Simulation summary

Crystal & Symmetry & Case & Functional & Remark & Result \\
\hline
Na$_6$CrFeSi$_2$C$_2$O$_{14}$ & Pm & +1.5% [010]/[100] shear strain & r²SCAN & not the ground state & largest spin moment on one atom 4.011 μB; energy relative to the unstrained cell 0.279 meV/atom; shear stress 0.520 GPa \\
Er$_3$GaO & Pm$\bar{3}$m & - & sX-LDA & - & largest spin moment on one atom 3.066 μB \\